(0001) face of ruthenium with 25% of its hcp hollows filled by oxygen in a 2×2 superstructure, Cl atom (bonded to Ti, and to Ru of the surface; one of 2 alike) of intact adsorbed TiCl4, θ = 0.99 nm⁻²; r2SCAN on r2SCAN+rVV10 geometries (remark: partly dissociated, with a bond stretched by over 18%; at best metastable, as a reacted form is lower; a bond of the surface opens); Bader atomic charge q(Cl) in the electronic ground state: -0.54 e; Bader charge on core-ionised Cl, counting the hole's positive charge: -0.01 e; ΔN_Bader of the adsorbate (core-hole state minus ground state, overestimates charge transfer): 0.59; range of initial-state Cl 2p3/2 core-level shifts among like atoms (max − min): 0.12 eV
bare Si(100), with buckled dimers (p(2×2)), Cl atom (bonded to Si of the surface) of reacted SiH3Cl (split into SiH3 (on Si) and Cl (on Si)), coverage 0.85 per nm²; r2SCAN on r2SCAN+rVV10 geometries (remark: other products may be lower); Bader atomic charge q(Cl) in the electronic ground state: -0.77 e; Bader charge on core-ionised Cl, counting the hole's positive charge: -0.03 e; ΔN_Bader of the adsorbate (core-hole state minus ground state, overestimates charge transfer): -0.01
amorphous Al2O3 surface at a coverage of 7.2 OH per nm², Cl atom (bonded to Si; accepting an H bond from O; one of 2 alike) of intact adsorbed Si(nPr)Cl3, θ = 0.90 nm⁻²; r2SCAN on r2SCAN+rVV10 geometries (remark: one small patch, and a learned potential made the glass; the surface is metastable, as it has a lower form; at best metastable, as a reacted form is lower; a bond of the surface opens); Bader atomic charge q(Cl) in the electronic ground state: -0.76 e; Bader charge on core-ionised Cl, counting the hole's positive charge: -0.02 e; ΔN_Bader of the adsorbate (core-hole state minus ground state, overestimates charge transfer): 0.12
surface of dried amorphous SiO2, with exposed Si atoms under strain and 1.4 free OH per square nanometre, Cl atom (in C3H7Cl2Si; bonded to Si; accepting an H bond from O; one of 2 alike) of reacted Si(nPr)Cl3 (split into C3H7Cl2Si (on O) and Cl (on Si)), θ = 0.69 nm⁻²; r2SCAN on r2SCAN+rVV10 geometries (remark: one small patch, and a learned potential made the glass; the surface is metastable, as it has a lower form; other products may be lower); Bader atomic charge q(Cl) in the electronic ground state: -0.75 e; Bader charge on core-ionised Cl, counting the hole's positive charge: 0.03 e; ΔN_Bader of the adsorbate (core-hole state minus ground state, overestimates charge transfer): 0.10